Calculations on cyclo[C(O)CCCHCHCH] adsorbed on Ir(100) with rev-vdW-DF2 yield a minimum bond length from adsorbed-species oxygen to surface iridium of 2.13 Å, a minimum bond length from adsorbed-species carbon to surface iridium of 2.00 Å, an adsorbate O–C bond length of 1.34 Å and a longest C-C bond length in the adsorbate of 1.47 Å.